1. α-cristobalite SiO2(101) with 4.9 single silanols per nm², band of the symmetric C-H stretch of CH2 bonded to C and Mo (one mode per cell) at the reacting site after the step O-MoCl4* + BEt3 → O-MoEtCl3* + BEt2Cl (earlier: MoCl5 binds at O-H and loses Cl as HCl), 1.6 nm² cell: rev-vdW-DF2 (remark: not checked against measurements; the product may have lower forms) infrared intensity (per cell, field normal to the surface) 4.1 km/mol
2. amorphous InGaZnO4 with 6.9 OH per nm², band of the bend of OH bonded to two Zn (mixed with the bend of OH bonded to Ga; the higher in wavenumber of 2 such; one mode per cell) at the reacting site before the step O-H* + O-SiH2(NEt2)* → (O)2SiH2* + HNEt2 (earlier: SiH2(NEt2)2 binds at O-H and loses NEt2 as HNEt2), 1.2 nm² cell: GGA-PBEsol (remark: not checked against measurements; one small patch, and a learned potential made the glass) infrared intensity (per cell, field normal to the surface) 2.3 km/mol
3. otherwise H-covered Si(001)-2×1, band of the umbrella of CH3 bonded to Ge (one mode per cell) at the reacting site after the step SiH3CH3(g) → SiH3* + CH3* (at neighbouring atoms of two dimers in one row (bare Ge and bare Ge)), 2.4 nm² cell: r²SCAN+rVV10 (remark: not checked against measurements; the product may have lower forms) infrared intensity (per cell, field normal to the surface) 1.4 km/mol
4. β-Si₃N₄(0001) with 6.0 NH₂/nm² and 6.0 NH/nm², band of the bend of NH bonded to two Si (the lower in wavenumber of 2 such; one mode per cell) at the reacting site after the step N-H* + N-Hf(NH2)3* → (N)2Hf(NH2)2* + NH3 (earlier: HfCl4 binds at N-H and loses Cl as HCl, then NH3 replaces the grafted group's Cl with NH2, releasing HCl (three times)), lateral cell size 1.5 nm²: GGA-PBEsol (remark: not checked against measurements; the product may have lower forms; less sure, as it couples to atoms that were held; rough, from few k-points) infrared intensity (per cell, summed over both in-plane directions) 130 km/mol
5. Ru(0001), with a quarter layer of O in hcp hollows (2×2), band of the rock of CH3 bonded to N (mixed with the antisymmetric deformation of CH3 bonded to N; the highest in wavenumber of 3 such; 4 modes per cell) at the reacting site after the step Hf(NMe2)4 → Hf(NMe2)3* + NMe2*, 1.0 nm² cell: GGA-PBEsol (remark: not checked against measurements; the product may have lower forms) infrared intensity (per cell, field normal to the surface) 4.6 km/mol
6. bare Mo(110), band of the C-H stretch of CH3 bonded to Al and Mo (the lower in wavenumber of 2 such; one mode per cell) at the reacting site after the step AlMe3 → AlMe2* + Me*, 1.1 nm² cell: r²SCAN+rVV10 (remark: not checked against measurements; the product may have lower forms) infrared intensity (per cell, field normal to the surface) 1.7 km/mol
7. α-Al₂O₃(0001) (hydroxylated, bridging OH: 15.3 nm⁻²), band of the bend of CH bonded to two C (mixed with the C-C stretch of CH bonded to two C; the 4th highest in wavenumber of 9 such; one mode per cell) at the reacting site after the step O-H* + SiPh(OMe)3 → O-SiPh(OMe)2* + MeOH, lateral cell size 1.4 nm²: GGA-PBEsol (remark: not checked against measurements; the product may have lower forms) infrared intensity (per cell, field normal to the surface) 0.4 km/mol
8. hydroxylated (-111) face of monoclinic-phase HfO₂ with singly coordinated OH at 2.3 nm⁻² and bridging OH at 2.3 nm⁻², band of the bend of OH bonded to two Hf (the highest in wavenumber of 4 such; one mode per cell) at the reacting site after the step O-H* + SiCl4 → O-SiCl3* + HCl, lateral cell size 1.3 nm²: GGA-PBEsol (remark: not checked against measurements; the product may have lower forms) infrared intensity (per cell, field normal to the surface) 1.3 km/mol
9. clean Ir(111) surface, band of the symmetric Si-C stretch of CH3 bonded to Si (one mode per cell) at the reacting site after the step SiHMe3 → SiMe3* + H*, lateral cell size 1.0 nm²: r²SCAN+rVV10 (remark: not checked against measurements; the product may have lower forms) infrared intensity (per cell, field normal to the surface) 10 km/mol
10. hydroxylated h-La₂O₃(0001) (10.0 OH nm⁻²), band of the O-H stretch of OH bonded to two La (one mode per cell) at the reacting site after the step O-H* + HfCl4 → O-HfCl3* + HCl, lateral cell size 1.2 nm²: r²SCAN+rVV10 (remark: not checked against measurements; one of several forms of this termination; the product may have lower forms) infrared intensity (per cell, field normal to the surface) 7.2 km/mol
11. hydroxylated (0001) surface of wurtzite ZnO with 5.6 bridging OH groups per nm², band of the antisymmetric Si-C stretch of CH3 bonded to Si (mixed with the rock of CH3 bonded to Si; 2 modes per cell) at the reacting site after the step O-H* + SiMe3(NMe2) → O-SiMe3* + HNMe2, lateral cell size 1.1 nm²: rev-vdW-DF2 (remark: not checked against measurements; the slab has an unscreened polarization field; the product may have lower forms) infrared intensity (per cell, field normal to the surface) 0.4 km/mol